M06-SX gives Hg₂SnCs₂Te₄ [P1̄] a computed widest gap near the Fermi level of 0.991 eV and a computed gap between filled and empty levels of 0.991 eV.
HSE06 hybrid DFT gives NiAgSO₄F [P1̄] (remark: doubtful) a computed widest gap near the Fermi level of 4.795 eV, a computed gap between filled and empty levels of 4.795 eV and a largest spin moment on one atom of 1.780 μB.
HSE06 hybrid DFT gives W substituting for Sc in 2H-ScCuO2 [P63/mmc] (1 in 8) a computed widest gap near the Fermi level of 1.965 eV, a computed gap between filled and empty levels of 1.965 eV, a net spin moment of the cell of 3 μB and a largest spin moment on one atom of 2.254 μB. When undoped ScCuO2 (phase not stated) is measured, the band gap is 3.5 eV.
r2SCAN meta-GGA gives Br on the Te site (site 3 of 3) in Ag₂BaGeSeTe₃ [P1] (1 out of 12) a computed widest gap near the Fermi level of 0.442 eV and a computed gap between filled and empty levels of 0.000 eV.
HSE06 hybrid DFT predicts that Ga₆In₂As₃Sb₅ [Fmm2] has a computed widest gap near the Fermi level of 0.451 eV and a computed gap between filled and empty levels of 0.451 eV.
HSE06 hybrid DFT gives Cr₂MnSe₄ [Fd3̄m] a computed widest gap near the Fermi level of 1.084 eV, a computed gap between filled and empty levels of 1.084 eV and a largest spin moment on one atom of 4.444 μB.
HSE12s gives Pb on the Sn site (site 3 of 3) in Sn₃ZrS₈ [P3m1] (with 16.7% lead) a computed widest gap near the Fermi level of 1.344 eV and a computed gap between filled and empty levels of 1.344 eV.
DFT-LDA gives the neutral O vacancy in ScMgNO [P4/mmm] (periodic cell with 32 atoms) a computed widest gap near the Fermi level of 0.285 eV and a computed gap between filled and empty levels of 0.000 eV.
HSE06 hybrid DFT predicts that neutral interstitial Cl in MoFr₂OCl₅ [I4mm] (periodic cell with 36 atoms) has a computed widest gap near the Fermi level of 2.412 eV and a largest spin moment on one atom of 0.902 μB.
HSE06 hybrid DFT gives the neutral O vacancy (site 6 of 7) in CrBaP₂O₇ [P1̄] (periodic cell with 44 atoms) a computed widest gap near the Fermi level of 3.768 eV, a computed gap between filled and empty levels of 3.768 eV, a net spin moment of the cell of 16 μB and a largest spin moment on one atom of 3.361 μB.
r2SCAN meta-GGA predicts that Zn on the Al site in AlBP₂ [Pmn2₁] (1 out of 8) has a computed widest gap near the Fermi level of 0.457 eV and a computed gap between filled and empty levels of 0.000 eV.
HSE06 hybrid DFT predicts that a neutral Ga antisite on the Al site in Al₂Ga₂InN₅ [Imm2] (periodic cell with 30 atoms) has a computed widest gap near the Fermi level of 2.931 eV and a computed gap between filled and empty levels of 2.931 eV.
r2SCAN+D4 gives the neutral S vacancy (site 2 of 5) in ZnCd₅S₅Te [P3m1] (periodic cell with 36 atoms) a computed widest gap near the Fermi level of 0.446 eV and a computed gap between filled and empty levels of 0.446 eV.
B3LYP predicts that In₂Mg₃O₆ [R3m] has a computed widest gap near the Fermi level of 3.227 eV and a computed gap between filled and empty levels of 3.227 eV.
HSE06 hybrid DFT predicts that In₃Sc₂Y₃N₈ [Cm] has a computed widest gap near the Fermi level of 2.061 eV and a computed gap between filled and empty levels of 2.061 eV.
HSEsol predicts that Ga on the Ge site in Ti₂GeO₆ [C2/c] (1 out of 4) has a computed widest gap near the Fermi level of 3.789 eV, a computed gap between filled and empty levels of 1.712 eV, a net spin moment of the cell of 1 μB and a largest spin moment on one atom of 0.442 μB.
LMBJ gives C on the O site (6-fold site) in ZrBaO₃ [I4/mcm] (with 16.7% carbon) a computed widest gap near the Fermi level of 1.504 eV and a computed gap between filled and empty levels of 1.504 eV. Measurements on undoped ZrBaO3 (cubic perovskite, Pm-3m) find a band gap of 5.3 eV.
r2SCAN meta-GGA gives As on the Se site (site 1 of 3) in Cd₃Mg₂Se₅ [I4̄m2] (1 out of 25) a computed widest gap near the Fermi level of 1.587 eV and a computed gap between filled and empty levels of 0.000 eV.
DD-r2SCANH predicts that MgZnS2 [P-4m2] has a computed widest gap near the Fermi level of 4.649 eV and a computed gap between filled and empty levels of 4.649 eV.
r2SCAN meta-GGA gives neutral interstitial Be in Zn₆BeS₄Te₃ [Cm] (periodic cell with 28 atoms) a computed widest gap near the Fermi level of 1.188 eV and a computed gap between filled and empty levels of 1.188 eV.
DD-r2SCANH predicts that Pb₃O₄ [Pbam] has a computed widest gap near the Fermi level of 2.307 eV and a computed gap between filled and empty levels of 2.307 eV. In the lab, Pb3O4 (red lead, P42/mbc) shows a band gap of 2.14 eV.
r2SCAN+rVV10 gives wolframite-type TaInO₄ a computed widest gap near the Fermi level of 4.289 eV and a computed gap between filled and empty levels of 4.289 eV.
DFT (PBEsol) gives P on the N site in La₃NTe₃ [C2/m] (1 out of 4) a computed widest gap near the Fermi level of 0.847 eV and a computed gap between filled and empty levels of 0.847 eV.
HSE06 hybrid DFT gives Ga on the Zn site (site 2 of 2) in ZnCdMgSe₃ [P3m1] (1 out of 6) a computed widest gap near the Fermi level of 1.323 eV and a computed gap between filled and empty levels of 0.000 eV.